Q: What does MACE-MPA-0 (machine-learned potential) give for SrPb2SnO [P4/mmm, tetragonal] (remark: doubtful: the cell and its end members may not have kept one structure)?
A: The ΔH_mix relative to Sr3SnO (Pm-3m) and Pb3SnO (Pm-3m) is -80.99 meV/atom.